PET-OMAD-S+D3(BJ) (machine-learned potential) predicts that Mg3SeTe2 (space group P3m1) has an elastic stiffness constant C$_{44}$ of 8.18 GPa, a VRH Poisson's ratio of 0.392, a longitudinal acoustic velocity (polycrystalline average) of 3.729 km s⁻¹, a transverse elastic wave velocity in the polycrystal of 1.574 km s⁻¹ and a Debye temperature derived from elastic moduli of 171.2 K. rigid-ion Morse (force field) gives SnSi$_2$O$_6$ (space group C2/c) (+1% equibiaxial strain in (100)) a V/N of 12.4 Å3/atom. AM05 predicts that PtFeCo3Ni3 (space group P4mm) has a magnetization M of 1.25 μ_B/atom. DFT (PBEsol) predicts that SnAlCu (space group I4mm) has a V/N of 17.6 Å3/atom.